SiC (silicon carbide) in #216, in uniaxial strain normal to (100), lateral lattice held by HSE06 on r2SCAN geometries (remark: not checked against measurements; in r2SCAN an instability sets in before the peak) -> ideal uniaxial strength at zero transverse strain (estimated at the strain where the r2SCAN stress peaks) 103.6 GPa
SiH$_{2}$Cl$_{2}$* → SiH$_{2}$Cl* + Cl* on the Ni-terminated (100) surface of δ-Ni$_{2}$Si (b < a < c setting) with 2.9 PF$_{3}$/nm² preadsorbed, 1.05 nm² cell by harmonic transition-state theory on rev-vdW-DF2 (remark: this method missed its lab check on clean surfaces' barriers; the layer rearranges into a higher form than its reference, and a lower one may exist; the barrier may be too low, as DFT didn't follow the whole path) -> log10 of the reverse rate constant in s⁻¹ at 300 °C, per site at unit coverages 3.3, log10 of the reactive sticking coefficient at 300 °C, neglecting site blocking by the layer 0.0
amorphous In-Zn oxide (In:Zn = 1:2), O atom (neighbours Zn at 1.99 Å (which has 4 O), Zn at 2.09 Å (4 O), In at 2.10 Å (5 O), In at 2.25 Å (6 O); 1.68 Å from the defect) at an O vacancy (charge +2; the missing O was bonded to 2 In and 2 Zn; nearest metals Zn at 1.9 Å, In at 1.9 Å, Zn at 2.0 Å, In at 2.5 Å and Zn at 3.0 Å) by HSE06 ΔSCF on r2SCAN geometries (remark: not checked against measurements; a learned potential made the glass; without the cell's charged background, about 0.2 eV higher per unit of positive charge) -> oxygen 1s core-level binding energy minus its mean value in the film without defects 0.54 eV
α-alumina in #167, Hf-for-Al substitution neighboring H at an interstitial site, net spin 0 μB at charge 0 and 1 μB at charge -1 by HSE06 (remark: such barriers missed their lab check, and real ones can be far lower) -> classical barrier for electron capture at charge state 0 (configuration-coordinate diagram) 0.06 eV, Marcus barrier for electron capture in charge state 0 0.06 eV
amorphous In-Ga-Zn oxide (In:Ga:Zn = 1:1:2), O atom (bonded to 1 In, 1 Ga and 1 Zn; 3.45 Å from the defect) at interstitial H (charge -1; as a hydroxyl; nearest metals Ga at 2.3 Å, Zn at 2.5 Å, Ga at 2.5 Å, Ga at 2.8 Å and Zn at 3.0 Å) by r2SCAN (remark: not checked against measurements; a learned potential made the glass; metals trap two of the electrons, and in HSE06 such forms are almost never as stable as charge +1; includes a lasting rearrangement of the glass; without the cell's charged background, about 0.2 eV higher per unit of positive charge; with the core hole its sign may differ) -> O 1s binding energy shift without final-state effects, relative to the O average in the defect-free film 0.00 eV, O 1s binding energy shift in the initial-state approximation, relative to the same atom without the defect -0.09 eV
the reaction AlH3I* → AlH2I* + H* on Al/Cu-terminated η2-CuAl(001) (axes b < c < a) by RPBE//rev-vdW-DF2 (remark: this method puts whole depositions too far uphill) -> energy change of the surface reaction, each species adsorbed on its own 0.20 eV
oxidation of the Ge–Se bond in the GeSe cluster model GeH$_{2}$(OH)-SeGeH$_{3}$ by H$_{2}$O$_{2}$ in aqueous solution, 3 further explicit waters, etchant at 1 mol/L, multistep oxidation by ωB97M-V/SMD//B3LYP-D4 (remark: this method missed its lab check; B3LYP-D4 and ωB97M-V disagree, so the saddle may be misplaced; probably too high, as this functional overestimates saddles with a long O-O bond) -> Gibbs free energy barrier at 25 °C (largest rise from the reactants or any preceding minimum) 143.0 kJ mol⁻¹, log10 of the Eyring rate constant per bond (s⁻¹) at 25 °C and 1 M etchant -12.3, base-10 logarithm of the second-order rate constant per bond in L/(mol·s) from the Eyring equation at 25 °C and infinite dilution -12.3
I transfer to the surface (SiH$_{2}$I$_{2}$* → SiH$_{2}$I* + I*) on the Si-terminated (112) slab of tetragonal WSi$_{2}$ with a preadsorbed Br layer of 6.4 atoms nm⁻², 1.24 nm² cell by optB88-vdW//rev-vdW-DF2 (remark: not checked against measurements; the surface itself rearranges; the layer rearranges into a higher form than its reference, and a lower one may exist; the layer has a lower arrangement that the search missed) -> energy change of the surface reaction, each species adsorbed on its own 0.32 eV